We ran MACE-MPA-0 (machine-learned potential) on Ge substituting for Sb in a sheet of Bi2Sb2SeTe5 (1 in 4) and found that its energy of substitution is 0.30 eV.
We ran PBE+D3(BJ) on an antimony-for-sulfur substitution in ordered PtS₀.₅Se₁.₅ in #156 (1 of 4 replaced) and found that its energy of substitution is 0.10 eV.
We ran r2SCAN+rVV10 on an indium-for-silicon substitution in LaNi₂SnSi (lanthanum nickel tin silicide) in #107 (1 of 5 replaced) and found that its energy of substitution is 0.35 eV.
When Fe substituting for Co in CoB in Pnma (1 in 16) is calculated with PET-OMat-S (machine-learned potential), the energy of substitution is 0.11 eV.
We ran vdW-DF-C09 on a silver-for-lead substitution (next to 4 Se and 2 Te) in ordered PbSe₀.₂Te₀.₈ in #69 (1 of 15 replaced) (remark: doubtful: it includes the strain energy of another functional's geometry) and found that its energy of substitution is 2.09 eV.
We ran PET-OMat-S (machine-learned potential) on a boron-for-silicon substitution (site 4 of 8) in SnGe₃Si₈ in #156 (1 of 24 replaced) and found that its energy of substitution is 0.67 eV.
We ran PBE+D3(BJ) on a chlorine-for-selenium substitution (site 2 of 2) in In₄TeSe₂S in #156 (1 of 8 replaced) and found that its energy of substitution is 0.15 eV.
We ran DFT-LDA on a germanium-for-gallium substitution in ordered Ga₀.₅Al₀.₅N in #156 (1 of 9 replaced) and found that its energy of substitution is 2.77 eV.
When Sn substituting for Ta in Cu2AgTaSe4 in P-42m (1 in 4) is calculated with DFT-LDA (remark: doubtful: it includes the strain energy of another functional's geometry), the energy of substitution is 3.36 eV.
We ran GGA-PBEsol on a tellurium-for-antimony substitution (site 4 of 8) in ordered In₀.₃₇₅Al₀.₆₂₅Sb in #6 (1 of 16 replaced) (remark: doubtful) and found that its energy of substitution is 0.32 eV.
We ran PBE+D3 on a selenium-for-phosphorus substitution in Al₃PSb₂ in #119 (1 of 5 replaced) (remark: doubtful: it includes the strain energy of another functional's geometry) and found that its energy of substitution is 0.36 eV.
We ran PET-OMat-S (machine-learned potential) on a tungsten-for-niobium substitution in TaNbCoAl intermetallic in #216 (1 of 8 replaced) and found that its energy of substitution is -0.08 eV.